DFT results

compound  space group  system  functional  remark  result
InGa3S4  -  sheet  DFT (r2SCAN)  -  max. Γ phonon freq. (computed cell) 361.0 cm⁻¹; mixing energy relative to isostructural GaS and InS sheets 21.28 meV per atom
TaS2  -  sheet  DFT (r2SCAN)  -  max. Γ phonon freq. (computed cell) 398.4 cm⁻¹
InN  F-43m  -  PET-OMAD-S (machine-learned potential)  -  max. Γ phonon freq. (computed cell) 557.2 cm⁻¹
Al2GaYO6  R32  -  MACE-MPA-0 (machine-learned potential)  -  max. Γ phonon freq. (computed cell) 746.4 cm⁻¹
ZnMgI4  P2/m  -  rev-vdW-DF2  -  max. Γ phonon freq. (computed cell) 241.4 cm⁻¹; mixing enthalpy with respect to P-3m1 MgI2 and P-3m1 ZnI2 4.670 meV per atom
rock-salt lead(II) selenide  Fm-3m  -  DFT-PBE  -  max. Γ phonon freq. (computed cell) 96.20 cm⁻¹
Sn2GeN4  P2_1/m  -  MACE-MPA-0+D3(BJ) (machine-learned potential)  -  max. Γ phonon freq. (computed cell) 776.5 cm⁻¹
TiZrBa2O6  Fm-3m  -  DFT-PBE  -  max. Γ phonon freq. (computed cell) 747.2 cm⁻¹
Ti2Li4SiGeO10  P-4m2  -  MACE-MPA-0 (machine-learned potential)  -  max. Γ phonon freq. (computed cell) 874.5 cm⁻¹
Hf2Zr2Si4SeS3  I4mm  -  DFT-PBE  -  max. Γ phonon freq. (computed cell) 400.2 cm⁻¹; mixing enthalpy with respect to P4mm HfZrSi2S2 and P4mm HfZrSi2Se2 11.21 meV per atom
PbGe3S4  -  free-standing 2D crystal  SevenNet-l3i5 (machine-learned potential)  -  max. Γ phonon freq. (computed cell) 317.1 cm⁻¹
SnSiO4  Pc  -  rigid-ion Morse (force field)  doubtful: it relaxed to a cell whose proportions differ from the given one's by over 8%  max. Γ phonon freq. (computed cell) 1027 cm⁻¹
Bi2LiKO6  R32  -  MACE-MPA-0+D3(BJ) (machine-learned potential)  -  max. Γ phonon freq. (computed cell) 673.9 cm⁻¹
chalcopyrite ZnGeP2  I-42d  -  DFT-PBEsol  -  max. Γ phonon freq. (computed cell) 389.8 cm⁻¹
Sn3PbSSe2Te  Pmmm  -  DFT-PBEsol  -  max. Γ phonon freq. (computed cell) 155.7 cm⁻¹
Al2InGa3As6  Cm  -  MACE-MPA-0+D3(BJ) (machine-learned potential)  -  max. Γ phonon freq. (computed cell) 355.5 cm⁻¹; mixing enthalpy with respect to R3m InGaAs2 and R3m AlGaAs2 2.264 meV per atom
Cd3ZnTe4  P-43m  -  PW91  -  max. Γ phonon freq. (computed cell) 176.8 cm⁻¹; mixing enthalpy with respect to F-43m ZnTe and F-43m CdTe 5.487 meV per atom
TiGe2O6  C222  -  DFT-PBE  -  max. Γ phonon freq. (computed cell) 969.8 cm⁻¹
NbTaS4  -  free-standing 2D crystal  PET-OMat-S (machine-learned potential)  -  max. Γ phonon freq. (computed cell) 381.1 cm⁻¹
Li2Cs2BrCl3  P-4m2  -  DFT-PBE  -  max. Γ phonon freq. (computed cell) 371.2 cm⁻¹
Ag4Br3Cl  P-43m  -  PET-MAD-S 1.6 (machine-learned potential)  -  max. Γ phonon freq. (computed cell) 173.9 cm⁻¹; mixing enthalpy with respect to F-43m AgBr and F-43m AgCl 0.815 meV per atom
WK2Br3Cl3  Fmm2  -  PET-OMat-S (machine-learned potential)  -  max. Γ phonon freq. (computed cell) 311.9 cm⁻¹
GaInO3  R-3  -  DFT-PBEsol  -  max. Γ phonon freq. (computed cell) 630.7 cm⁻¹
Rb2SnClI5  I4mm  -  MACE-MPA-0 (machine-learned potential)  -  max. Γ phonon freq. (computed cell) 245.7 cm⁻¹